DD-PBE0 on HSE06 geometries gives a Zr substitutional on Y paired with H in an interstitial position in C-type Y2O3 (charge -1, spin 1/2, on the Y site with 6 O at a mean 2.28 Å, about C1 symmetry, nucleus: O with 4 Y at 2.24 to 2.31 Å, 4.08 Å from the atom with the most spin) an a_iso(¹⁷O) of -9.56 MHz, a ¹⁷O anisotropic hfi parameter (A∥ − a)/2 of -2.22 MHz, a ¹⁷O quadrupolar coupling constant CQ of -0.82 MHz and a ∫(ρ↑ − ρ↓) dV over the atom's Voronoi cell of 0.040 electrons.
r2SCAN on HSE06 geometries gives a Ti substitutional on Hf paired with H in an interstitial position in HfZrO4 (Pc) (polar orthorhombic phase, Hf and Zr in alternate (001) planes, charge 0, spin 1/2, about C1 symmetry, nucleus: O with 1 Ti at 2.08 Å, 2 Zr at 2.12 to 2.23 Å and 1 Hf at 2.22 Å, 2.08 Å from the atom with the most spin) (remark: in a test radical the isotropic part was over 25% off the all-electron value) an a_iso(¹⁷O) of 1.84 MHz and a ¹⁷O anisotropic hfi parameter (A∥ − a)/2 of -1.72 MHz.
r2SCAN on HSE06 geometries predicts that a S substitutional on O paired with a Zr substitutional on Hf in m-HfO2 (charge +1, spin 1/2, on the O site with 3 Hf at a mean 2.08 Å, about C1 symmetry, nucleus: O with 3 Hf at 2.16 to 2.27 Å and 1 Zr at 2.23 Å, 2.82 Å from the atom with the most spin) (remark: this charge is never the stable one; in a test radical the isotropic part was over 25% off the all-electron value) has an a_iso(¹⁷O) of -19.8 MHz and a ¹⁷O anisotropic hfi parameter (A∥ − a)/2 of -8.34 MHz.
PBEsol on HSE06 geometries gives a La substitutional on Zr paired with an Y substitutional on Zr in monoclinic ZrO2 (P21/c) (charge -1, spin 1/2, about C1 symmetry, nucleus: O with 3 Zr at 2.14 to 2.25 Å and 1 La at 2.42 Å, 4.44 Å from the atom with the most spin) (remark: this charge is never the stable one) an a_iso(¹⁷O) of -2.84 MHz, a ¹⁷O anisotropic hfi parameter (A∥ − a)/2 of -3.82 MHz, a ¹⁷O quadrupolar coupling constant CQ of 0.71 MHz and a ∫(ρ↑ − ρ↓) dV over the atom's Voronoi cell of 0.024 electrons.